Simulation summary

amorphous InGaZnO4, Ga atom (bonded to 4 O at 1.84 to 1.85 Å), defect-free, quenched sample 2 by r²SCAN with semicore states (remark: such values missed their lab check; a learned potential made the glass) => nuclear quadrupole coupling constant C_Q of ⁷¹Ga 12.7 MHz